- TaTi3Zn2Si2 [Fmm2]: MACE-MPA-0 (machine-learned potential) compression modulus 154 GPa
- 1T-platinum diselenide, freestanding sheet, thickness of 2 layers: DFT (LDA) E<sub>vac</sub> − E<sub>VBM</sub> 4.97 eV
- rock-salt hafnium nitride: DFT (r2SCAN) electronic density of states near the Fermi level (within about 0.2 eV) 0.303 states/eV per atom, ⟨v<sub>F</sub>⟩ 10.97 10⁵ m/s
- Pt<sub>2</sub>Li<sub>3</sub>AgH<sub>4</sub> [C2, no. 5]: SCAN (remark: doubtful: it includes the strain energy of another functional's geometry) formation energy referenced to the Immm phases of PtAg<sub>2</sub>H<sub>2</sub> and PtLi<sub>2</sub>H<sub>2</sub> 19.44 meV atom⁻¹
- MgCdTe<sub>2</sub> [R3m, no. 160]: HSE06@PBE computed widest gap in the density of states around E<sub>F</sub> 2.005 eV, computed electronic gap between occupied and empty levels 2.005 eV
- tetragonal barium tetrafluorostannate, freestanding sheet, thickness of 2 layers: PBE+D3(BJ) computed E<sub>g</sub>^dir 3.437 eV
- Cs2AgCrCl6 [P-3m1], neutral Cl vacancy, 30-atom cell: DFT-PBE avg. 1NN radial relaxation around the defect (+ outward, − inward) 0.045 Å, largest displacement of a host atom 0.378 Å
- W3Zr2Si4 [C2/m]: rev-vdW-DF2 volume per atom 16.0 A^3/atom
- (100) Ni<sub>3</sub>Fe surface [I4/mmm, no. 139], film 3.5 angstroms in thickness: DFT-PBEsol work function Φ 4.85 eV
- In<sub>2</sub>Ga<sub>2</sub>P<sub>3</sub>As [Cmm2, no. 35]: DFT (r2SCAN) compression modulus 73 GPa
- BaPbNb2O6 [Fm-3m], neutral H interstitial, 30-atom cell: DFT-PBEsol electronic density of states near the Fermi level (within about 0.4 eV) 0.263 states/eV per atom
- B2 AlRu [Pm-3m, no. 221]: DFT-PBEsol electronic density of states near the Fermi level (within about 0.4 eV) 0.736 states/eV per atom
- W2Mo2S5Se3 [Cm], In substituting for Mo (next to 5 S and 1 Se), 1 in 4: DFT-PBE (remark: doubtful: it includes the strain energy of another functional's geometry) substitution energy E<sub>sub</sub> 4.95 eV
- GeSi<sub>3</sub> [C2/m, no. 12]: PET-MAD-S 1.6 (machine-learned potential) volume per atom 20.8 A^3/atom
- CoNi<sub>3</sub>Si<sub>8</sub> [Pm-3m, no. 221], neutral Si vacancy, 24 atoms per supercell: DFT-PBE electronic density of states near the Fermi level (within about 0.4 eV) 0.278 states/eV per atom
- Ti<sub>2</sub>SiGe [Pmmm, no. 47], (100) biaxial strain ε<sub>∥</sub> = -1.2%, ordered-cell indexing: r²SCAN+D3(BJ) electronic density of states near the Fermi level (within about 0.4 eV) 0.555 states/eV per atom
- O3-NaScO<sub>2</sub> [R-3m, no. 166]: GLLB-SC computed E<sub>g</sub>^dir 7.923 eV
- Ga4AlPAs4 [Imm2], (100) surface, 4.0 Å film: DFT-PBEsol E<sub>vac</sub> − E<sub>VBM</sub> 5.37 eV
- GeBiSbTe₄, neutral point defect V(Te) (next to 3 Bi and 3 Ge) in a sheet, 28-site supercell: DFT-PBE (remark: doubtful) electron affinity (EA) 4.32 eV
- TaVP<sub>2</sub> [Imm2, no. 44]: DFT-PBEsol volume per atom 14.3 A^3/atom
- Sn<sub>3</sub>GeO<sub>8</sub> [P2, no. 3]: GLLB-SC computed band gap E<sub>g</sub> 3.41 eV
- (100) beta-lithium sulfate surface [P2<sub>1</sub>/c, no. 14], film 8.1 angstroms in thickness: DFT-PBE electron affinity (EA) 1.34 eV
- (100) Cd<sub>2</sub>SeS surface [Pmn2<sub>1</sub>, no. 31], film 8.6 angstroms in thickness: Stillinger-Weber (force field) surface energy σ 0.84 J m-2
- beta-gallium selenide [P6<sub>3</sub>/mmc, no. 194], neutral Cu interstitial, supercell of 32 atoms, under gallium-rich conditions: MACE-MPA-0+D3(BJ) (machine-learned potential) defect formation energy 1.08 eV